DFT results

Crystal & Space group & Case & Theory & Remark & E$_{sol}$(Mg), Ti-rich, μ_Mg = E$_{bulk}$(Mg) [eV] & E$_{sol}$(Mg), Si-rich, μ_Mg = E$_{bulk}$(Mg) [eV] \\
\hline
TiSi2 & Fddd & Mg on Ti's site, rich limits set by the pure elements or spontaneous vacancies, ignoring other compounds & DFT-r2SCAN & not checked against measurements & 3.10 & 1.51 \\